{"formula": "ScSrBaSbO6", "sg": "#8", "xc": "GAM", "remark": "doubtful", "mh* (harmonic average over directions) [m₀]": 1.422}
{"formula": "HfSeH2", "sg": "#160", "xc": "r2SCAN+SOC", "calculated energy band gap [eV]": 0.68}
{"formula": "Pt2TaSe2S3Te", "sg": "#8", "xc": "DFT (LDA)", "remark": "doubtful: it includes the strain energy of another functional's geometry", "TaPt2Se5Te–TaPt2S5Te mixing energy (Cm endmembers as reference) [meV per atom]": -27.60}
{"formula": "CsBiTe2", "sg": "R3m", "xc": "DFT-PBEsol", "heat of formation [eV/atom]": -0.61}
{"formula": "Sc2SeTe2", "sg": "#166", "xc": "DFT (LDA)", "average volume per atom [Å3/atom]": 25.4}
{"formula": "half-Heusler PdZrGe", "xc": "DFT-PBEsol", "remark": "doubtful", "static dielectric constant κ": 22.6}
{"formula": "Mg3BN3 (magnesium boron nitride)", "sg": "#123", "case": "under biaxial strain of +1% in the (001) plane", "xc": "DFT (LDA)", "strain energy Es [meV per atom]": 1.549, "average of the two in-plane principal stresses (tension taken as positive) [GPa]": 2.895}
{"formula": "ZnHg2Cd2Se5", "sg": "#160", "case": "under biaxial strain of +1.2% in the (10-10) plane", "xc": "PET-OMat-S (machine-learned potential)", "lowest zone-centre optic mode frequency (negative when imaginary) [cm-1]": 20.76}
{"formula": "LuAs2P", "sg": "#6", "xc": "WC", "density of electronic states g(E) within roughly 0.2 eV on either side of the Fermi level [states/eV per atom]": 0.096}
{"formula": "InP2O4Br", "sg": "P4/mmm", "xc": "DFT-HSE06", "remark": "doubtful", "calculated energy band gap [eV]": 0.28}
{"formula": "Ag2Mg2Ca", "sg": "#139", "case": "under biaxial strain of +2% in the (100) plane", "xc": "DFT-r2SCAN", "remark": "doubtful: the k-mesh, or the interpolation on it, may be too coarse", "(100) out-of-plane strain [%]": -2.944}
{"formula": "MnGa", "sg": "Cmcm", "case": "+3.6% shear strain between [100] and [010]", "xc": "DFT-HSE06", "lowest zone-centre optic mode frequency (negative when imaginary) [cm-1]": 71.50}